Simulation summary

| Crystal | System | Method | Remark | Mean bond length of F bound to 1 cation (at the face with the lower vacuum level) [Å] | Mean Bader charge of F bound to 1 cation (at the face with the lower vacuum level) [e] | Mean bond length of F bound to 2 cations (at the face with the lower vacuum level) [Å] | Mean Bader charge of F bound to 2 cations (at the face with the lower vacuum level) [e] | Mean bond length of O bound to 3 cations (at the face with the lower vacuum level) [Å] | Mean Bader charge of O bound to 3 cations (at the face with the lower vacuum level) [e] |
|---|---|---|---|---|---|---|---|---|---|
| vacuum-separated Hf0.5Zr0.5O2 (011) slab containing 8 cation layers and constructed from the monoclinic structure (space group P21/c) | hafnium and zirconium occupying alternate planes, 3 HF added to each face of the 38 Å² cell | r2SCAN+rVV10 | not checked against measurements; sensitive to the arrangement of H | 1.97 | -0.74 | 2.13 | -0.77 | 2.08 | -1.30 |